Calculated properties

crystal, symmetry, system, functional, remark, result
TiAg2MgSe4, "I-4, tetragonal", -, r²SCAN, doubtful, effective mass of electrons 1.09 m0
Zn2Cd2MgO5, "Imm2, orthorhombic", -, r²SCAN, -, lowest q = 0 optical phonon frequency ν_opt (minus sign if imaginary) 49.59 cm^-1; orientation-averaged phonon thermal conductivity at 300 K 13.52 W/(m·K); isotropic average of the lattice thermal conductivity tensor at 300 K in the absence of isotopic disorder 14.27 W/(m·K)
chalcopyrite-type SnZnSb2, -, "+3.6% biaxial strain in (001), no Poisson relaxation", GGA-PBEsol, without LO-TO splitting, maximum zone-center phonon frequency (no LO-TO splitting) 177 cm^-1
BiCr2AgF8, "I422, tetragonal", -, EV93, -, net magnetization 0.67 Bohr magnetons per atom
AlLa2Si2, "Immm, orthorhombic", -, GGA-PBEsol, -, calculated band-gap energy 0.00 eV
AuKRbP, "P21/m, monoclinic", -, GGA-PBEsol, -, average volume per atom 28.8 Å³/atom
Mg4Hg2SeTe5, "P3m1, trigonal", -, GW (G0W0@r²SCAN), -, calculated minimum direct band gap 0.799 eV
Al5P3As2, "Imm2, orthorhombic", -, GGA-PBEsol, -, static εr 10.9
NbMnSc2O7, "Cm, monoclinic", -, HSE, doubtful, hole conductivity effective mass (directional harmonic mean) 3.792 m0
RbC2O2, "C2/m, monoclinic", lattice fixed to that of CsC2O2, GGA-PBEsol, -, average nearest-neighbor distance ⟨dNN⟩ 1.616 angstrom; avg. NN distance at the Rb site (6 neighbors) 3.064 angstrom
AuAgBaF6, "C2, monoclinic", -, vdW-DF-C09, -, average volume per atom 16.5 Å³/atom
Mg2SrPAs, "P3m1, trigonal", -, HSE, -, bulk elastic modulus 55 GPa
CdInAlO4, Imma, -, r²SCAN, -, D_calc 6.247 g/cm^3; average nearest-neighbor distance ⟨dNN⟩ 2.003 angstrom; lattice constant a 6.002 angstrom; b lattice parameter 6.358 angstrom; c-axis length 8.866 angstrom; avg. NN distance at the Cd site (4 neighbors) 2.175 angstrom
Al6SbAs5, "Cm, monoclinic", -, HSE, -, ΔEf -0.29 eV per atom
GaZn2Nb, "P4/mmm, tetragonal", -, r²SCAN, -, density of states within about 0.2 eV of the Fermi energy 0.196 states/eV per atom; mean carrier speed at the Fermi energy 7.984 10⁵ m/s
KTlTeSe4, Cm, +2.4% biaxial strain in the (001) plane, GGA-PBEsol, -, lowest q = 0 optical phonon frequency ν_opt (minus sign if imaginary) 32.19 cm^-1